First-principles data

* bare RuAl(110) surface, surface Al atom (bonded to 6 Ru and 3 Al, and to Cl of the adsorbate; level with the adsorbate-free surface's top heavy atom) beside reacted HfCl4 (split into Cl3Hf (on Al and Ru) and Cl (on Al and Ru)), areal coverage of 1.00 per square nanometer: r2SCAN+rVV10 (remark: other products may be lower) shortest Al–Ru bond 2.53 angstrom, longest Al-Ru bond distance 2.70 angstrom, smallest bonded Al–Al distance 2.88 angstrom, upper end of the Al–Al bond-length range 2.99 angstrom, distance from surface Al to the bonded Cl atom of the adsorbate 2.40 angstrom